When the gas-phase dissociation MnEt(CO)4⁺ → Mn(CO)4 + C2H5⁺ is calculated with ωB97M-V//ωB97X-D3(BJ) (remark: not checked against measurements; far from the other functionals; the double hybrid and the other functionals disagree; a ground state's spin is unsure), the dissociation energy at 0 K is 3.22 eV. We ran ωB97M-V//ωB97X-D3(BJ) on the gas-phase dissociation Zr(tBu)(OMe)3⁻ → Zr(tBu)(OMe)2⁻ + OCH3 (remark: not checked against measurements; the ion is at best metastable) and found that its dissociation energy at 0 K is 4.43 eV.